compound & symmetry & case & theory & remark & result \\
\hline
Co$_{2}$PtNi & Cmmm, #65 & - & DFT-PBE & - & electronic density of states near the Fermi level (within about 0.2 eV) 1.058 states/eV per atom; mean magnitude of the group velocity on the Fermi surface 3.296 10⁵ m/s; spin polarization near E$_{F}$ -67.79 %; highest spin moment of any atom 1.731 μ_B \\
Mn$_{2}$NiAuAs$_{2}$ & R3m, #160 & on the lattice of Mn2NiAuSb2 & revPBE & - & electronic density of states near the Fermi level (within about 0.2 eV) 0.252 states/eV per atom; spin polarization near E$_{F}$ 75.56 %; highest spin moment of any atom 4.066 μ_B \\
NaIn$_{3}$ & Pm$\bar{3}$m, #221 & - & DFT-PBEsol & doubtful: the k-mesh, or the interpolation on it, may be too coarse & electronic density of states near the Fermi level (within about 0.2 eV) 0.499 states/eV per atom \\
TaSn$_{2}$Se$_{6}$ & P$\bar{3}$m1, #164 & - & rev-vdW-DF2 & - & electronic density of states near the Fermi level (within about 0.2 eV) 0.268 states/eV per atom \\
AuAgCu2In2 & P-6m2 & - & SCAN & - & electronic density of states near the Fermi level (within about 0.2 eV) 0.223 states/eV per atom \\
YAu4In & F-43m & - & RPBE & doubtful & electronic density of states near the Fermi level (within about 0.2 eV) 0.168 states/eV per atom \\
Fe2CoPd2Ni & Amm2 & - & DFT-PBEsol & - & electronic density of states near the Fermi level (within about 0.2 eV) 0.804 states/eV per atom; spin polarization near E$_{F}$ -64.21 %; highest spin moment of any atom 2.986 μ_B \\
MoReS$_{3}$Se & P3m1, #156 & +1.5% biaxial strain in the (0001) plane & r²SCAN+SOC & - & electronic density of states near the Fermi level (within about 0.2 eV) 0.465 states/eV per atom \\
CuZr & Pm-3m & +1% biaxial strain in the (111) plane & DFT-r2SCAN & doubtful: the average over energy may be far from the value at the Fermi level itself, and can even change the other way & electronic density of states near the Fermi level (within about 0.2 eV) 1.380 states/eV per atom \\
PtAgCu$_{3}$ & R3m, #160 & - & DFT-PBE & - & electronic density of states near the Fermi level (within about 0.2 eV) 0.334 states/eV per atom \\
rock salt ZrC & - & - & DFT (LDA) & - & electronic density of states near the Fermi level (within about 0.2 eV) 0.152 states/eV per atom; mean magnitude of the group velocity on the Fermi surface 5.581 10⁵ m/s \\
TaTiRe$_{2}$ & P2/m, #10 & -1% biaxial strain in the (001) plane & DFT-PBEsol & - & electronic density of states near the Fermi level (within about 0.2 eV) 0.503 states/eV per atom; strain energy 4.205 meV atom⁻¹; average in-plane stress (tensile positive) -4.428 GPa \\
AlPbO$_{2}$ & P6$_{3}$/mmc, #194 & - & DFT (LDA) & - & electronic density of states near the Fermi level (within about 0.2 eV) 0.265 states/eV per atom \\
FePtNi2 & Pmm2 & -4.5% biaxial strain in the (001) plane, other dimensions held & DFT-PBE & - & electronic density of states near the Fermi level (within about 0.2 eV) 0.855 states/eV per atom; spin polarization near E$_{F}$ -54.19 %; highest spin moment of any atom 2.890 μ_B; strain energy 82.72 meV atom⁻¹; average in-plane stress (tensile positive) -26.00 GPa \\
IrTe$_{2}$ & C2/m, #12 & - & DFT-PBEsol & - & electronic density of states near the Fermi level (within about 0.2 eV) 0.196 states/eV per atom \\
AgInAu2Sn & P3m1 & - & TPSS & - & electronic density of states near the Fermi level (within about 0.2 eV) 0.348 states/eV per atom \\
1T-TaSe$_{2}$ & - & - & LDA (VWN) & - & electronic density of states near the Fermi level (within about 0.2 eV) 0.518 states/eV per atom; mean magnitude of the group velocity on the Fermi surface 5.313 10⁵ m/s \\
Nb6CoCu & Pm-3 & - & WC & doubtful: the average over energy may be far from the value at the Fermi level itself, and can even change the other way & electronic density of states near the Fermi level (within about 0.2 eV) 0.946 states/eV per atom \\
BaIn$_{2}$Si$_{2}$ & P4mm, #99 & - & PW91 & doubtful & electronic density of states near the Fermi level (within about 0.2 eV) 0.207 states/eV per atom \\
CoRuAl2 & P4/mmm & -1.5% uniaxial strain along [001] & DFT-PBEsol & - & electronic density of states near the Fermi level (within about 0.2 eV) 0.590 states/eV per atom; mean magnitude of the group velocity on the Fermi surface 3.732 10⁵ m/s; strain energy 2.257 meV atom⁻¹; applied uniaxial stress (σ > 0 for tension) -4.056 GPa \\
ZrAgSiAs & P4/nmm, #129 & - & DFT-PBEsol & - & electronic density of states near the Fermi level (within about 0.2 eV) 0.222 states/eV per atom \\
In$_{2}$GaN$_{2}$As & Imm2, #44 & - & DFT-PBEsol & - & electronic density of states near the Fermi level (within about 0.2 eV) 0.164 states/eV per atom \\
IrMn & P4/mmm & - & DFT-PBE & not the ground state & electronic density of states near the Fermi level (within about 0.2 eV) 0.996 states/eV per atom; mean magnitude of the group velocity on the Fermi surface 4.889 10⁵ m/s; spin polarization near E$_{F}$ 16.25 %; Hill-averaged shear modulus G$_{H}$ 185.5 GPa; Hill Young's modulus E$_{H}$ 454.0 GPa; stiffness matrix element C11 586.0 GPa \\
ScNi$_{3}$ & Pm$\bar{3}$m, #221 & - & DFT (LDA) & - & electronic density of states near the Fermi level (within about 0.2 eV) 1.234 states/eV per atom; mean magnitude of the group velocity on the Fermi surface 1.954 10⁵ m/s; highest spin moment of any atom 0.001 μ_B \\